Simulation summary

Ti5Sn3 (space group P6_3/mcm), Pb replacing Sn, 1 out of 12 / r²SCAN / substitution energy: 0.76 eV
Pd2AuCuSn4 (space group P-3m1) / r²SCAN (remark: doubtful) / density of states within about 0.2 eV of the Fermi energy: 0.355 states/eV per atom
Au4Zn(10-11) slab (space group R-3m), d_slab = 10.0 Å / r2SCAN+D4 / density of states within about 0.2 eV of the Fermi energy: 0.292 states/eV per atom
Ti6Bi2N (space group P-3m1), (0001) surface, 19.2 Å film / HSE / electron work function: 3.96 eV